Calculated properties

We ran B2GP-PLYP-D3(BJ)//ωB97X-D3(BJ) on the gas-phase dissociation SnMe(OH)3 → Sn(OH)3 + CH3 (remark: not checked against measurements) and found that its dissociation energy at 0 K is 2.88 eV.
When a surface Hf atom (bonded to 5 O; 1.6 Å below the adsorbate-free surface's top heavy atom) beside the adsorbed product of the step O-H* + (O)2Hf(NEtMe)2* → (O)3Hf(NEtMe)* + HNEtMe (earlier: Hf(NEtMe)4 binds at O-H and loses NEtMe as HNEtMe, then the grafted group loses NEtMe as HNEtMe to another O-H) on hydroxylated monoclinic HfO2(-111), with 2.3 terminal OH and 2.3 bridging OH per nm² (coverage 0.76 per nm²) is calculated with PBEsol ΔSCF on r2SCAN+rVV10 geometries (remark: its lab check passed, but had no case like this; its calibration, in a metal, may not carry over; the product may have lower forms; less sure for a transition metal in a compound), the Hf 4f7/2 core-level binding energy (CLBE, from the surface's pre-adsorption vacuum level, aligned to one measured peak) is 21.00 eV.
When SiO adsorbed on Al/Ni-terminated NiAl(110) is calculated with optB88-vdW//rev-vdW-DF2 (remark: the same calculation in rev-vdW-DF2 missed its lab check on binding energies), the harmonic Gibbs free energy of adsorption at 10 Pa and 200 °C is -0.98 eV, the harmonic Gibbs free energy of adsorption at 10 Pa and 300 °C is -0.74 eV and the harmonic Gibbs free energy of adsorption at 10 Pa and 400 °C is -0.50 eV.
We ran PBEsol + Kubo-Greenwood on amorphous W45B30N25 (melt-quenched, atoms at rest) (remark: the same calculation in r2SCAN missed its lab check on glasses; some light atoms bonded to each other; a learned potential made the glass) and found that its ρ_0 is 230 μΩ-cm.
We ran LAK on r2SCAN geometries on an O atom (bonded to 2 In and 1 Zn; 3.43 Å from the defect) at an O vacancy (charge +2; the missing O was bonded to 3 In; nearest metals In at 2.2 Å, In at 2.9 Å, In at 3.0 Å, Zn at 3.1 Å and Ga at 3.6 Å) in amorphous mixed oxide of indium, gallium and zinc in the atomic proportions 2:1:2 (remark: such values missed their lab check; a learned potential made the glass) and found that its C_Q(¹⁷O) is 4.83 MHz.
We ran r2SCAN + T-matrix and Boltzmann transport on the point defect S_C in 3C-silicon carbide (charge state +2, free-carrier scattering neglected, defect concentration 1 × 10²⁰ cm⁻³) (remark: this method missed its lab check on dopants that give free carriers; the defect's scattering is probably a little low; may not be converged in the phonon mesh) and found that its relative lowering of the 300 K lattice thermal conductivity is 37 % and its 300 K thermal resistivity rise due to defects is 1.2 m K/kW.
When wurtzite GaN with 41.7% Sc on the cation sublattice ((0001) film, 0% biaxial strain, Ga28Sc20N48 SQS cell, homogeneous polarization switching via the h-BN-like structure) is calculated with r2SCAN+rVV10 (remark: not checked against measurements), the energy barrier for polarization reversal is 257.7 meV per formula unit and the relative energy of the reversed state (initial state = 0, dopants not redistributed) is -1.6 meV per formula unit.
We ran scalar-relativistic LDA on an isolated pair of neutral Zr atoms (lowest electronic state found, relative to the separate atoms) (remark: not checked against measurements) and found that its pair interaction energy at an interatomic distance of 1.4 Å is 26.46 eV, its pair interaction energy at an interatomic distance of 1.5 Å is 14.05 eV, its pair interaction energy at an interatomic distance of 1.6 Å is 6.094 eV, its pair interaction energy at an interatomic distance of 1.8 Å is -1.796 eV, its pair interaction energy at an interatomic distance of 2 Å is -4.441 eV and its pair interaction energy at an interatomic distance of 2.2 Å is -5.003 eV.
We ran RPBE on rescaled rev-vdW-DF2 geometries on Hf substituting for one Si atom at a depth of 1.5 Å in Si-terminated IrSi(011) (b < a < c setting) (remark: the same calculation in rev-vdW-DF2 missed its lab check on pure metals; a whole plane shifted sideways, so it may depend on the slab's size; reference state: a whole plane shifted sideways, so it may depend on the slab's size) and found that its segregation energy E_seg with respect to the same type of site at a depth of 4.5 Å (negative if this site is favoured) is 0.16 eV.
When the point defect Zn_Si in quartz (silicon dioxide) [P3221, #154] (spin state with total moment 2 μB for defect charge +2 and 1 μB for defect charge +1) is calculated with HSE06 hybrid DFT (remark: it has rearranged away from the named sites; the same atoms are lower as another defect; the spin is unsure), the generalised configuration coordinate offset ΔQ between the +2 and +1 charge states is 4.40 amu^½ Å and the max. atomic displacement, +2/+1 is 0.39 angstrom.
We ran ωB97X-D3(BJ) on the gas-phase protolysis MoOF4 + HN(CH3)2 → MoO(N(CH3)2)F3 + HF and found that its distance between the newly bonded Mo and N atoms in the first product is 1.87 angstrom, its Mayer bond order of the first product's new molybdenum–nitrogen bond is 1.21, its Hirshfeld charge q(Mo) in the first product is 0.99 e, its length of the new hydrogen–fluorine bond in the second reaction product is 0.93 angstrom and its Mayer bond index for the H-F bond formed in the second product is 0.97.
When an O atom (bonded to 1 In, 1 Ga and 1 Zn; 3.29 Å from the defect) at an O vacancy holding two H (charge 0; as two H on metals; the missing O was bonded to 2 In and 1 Zn; nearest metals In at 2.0 Å, Zn at 2.1 Å, In at 2.1 Å, Zn at 3.6 Å and Zn at 3.6 Å) in amorphous InGaZnO4 of low density (5.53 g/cm³) is calculated with r2SCAN meta-GGA (remark: such values missed their lab check; a learned potential made the glass), the C_Q(¹⁷O) is 5.32 MHz and the EFG asymmetry parameter η is 0.34.